With r2SCAN, we obtain for a neutral Br vacancy in a sheet of CaBr2 (36-atom cell) a net spin magnetic moment per cell of 1 μB and a largest single-site spin moment (m_max) of 0.051 μB.

With WC, we obtain for neutral V_Sr in Sr2TiO4 (strontium orthotitanate) in Immm (35-atom simulation cell, -0.75% equibiaxial strain parallel to (100)) a net spin magnetic moment per cell of 2 μB and a largest single-site spin moment (m_max) of 0.192 μB.

Calculations on neutral V_Cu (site 2 of 2) in GaAlCu2S4 in I-4 (32-atom supercell) with PBE+D3(BJ) (remark: doubtful: the moment doesn't fit the electron count, so bands are partly filled on this k-mesh) yield a net spin magnetic moment per cell of 0.809 μB and a largest single-site spin moment (m_max) of 0.075 μB.

With r2SCAN, we obtain for B_C in BaCO3 (barium carbonate) in C2/m (25% B-doped) (remark: doubtful) a net spin magnetic moment per cell of 1 μB and a largest single-site spin moment (m_max) of 0.312 μB.

With PBE0, we obtain for Al_Ge (next to 1 Ge and 3 Si) in ordered Ge0.75Si0.25 in P6_3mc (-1.6% equibiaxial strain parallel to (0001), Al doping level 16.7%) (remark: doubtful) a net spin magnetic moment per cell of 0.009 μB and a largest single-site spin moment (m_max) of 0.002 μB.

Calculations on neutral V_Ga in GaAs (gallium arsenide) in P3m1 (36-atom supercell) with WC (remark: doubtful) yield a net spin magnetic moment per cell of 0.200 μB and a largest single-site spin moment (m_max) of 0.044 μB.

With PBE+D3(BJ), we obtain for Br_Se (next to 3 W) in Mo3WS6Se2 in P3m1 (sublattice concentration 1/6) (remark: doubtful) a net spin magnetic moment per cell of 0.097 μB and a largest single-site spin moment (m_max) of 0.015 μB.

With AM05, we obtain for a neutral Zn vacancy (site 1 of 4) in MgZnO2 in Cm (32-atom cell) a net spin magnetic moment per cell of 2.001 μB and a largest single-site spin moment (m_max) of 0.420 μB.

Calculations on Pd substituting for Cr in MgCr2S4 in Fd-3m (25% Pd) with r2SCAN (remark: doubtful: the moment doesn't fit the electron count, so bands are partly filled on this k-mesh) yield a net spin magnetic moment per cell of 8.11 μB and a largest single-site spin moment (m_max) of 3.012 μB.

Calculations on Ba_K (12-fold site) in Sr2K5Sb3 in Fmmm (sublattice concentration 1/15) with PBE (remark: doubtful) yield a net spin magnetic moment per cell of 0.184 μB and a largest single-site spin moment (m_max) of 0.004 μB.

With r2SCAN+rVV10, we obtain for neutral Mo_Se in 2H-molybdenum diselenide (24-atom supercell) a net spin magnetic moment per cell of 2.001 μB and a largest single-site spin moment (m_max) of 1.978 μB.

With r2SCAN, we obtain for neutral V_Zn (site 1 of 2) in InZn2Sc3O8 in Cm (28-atom supercell) a net spin magnetic moment per cell of 2 μB and a largest single-site spin moment (m_max) of 0.550 μB.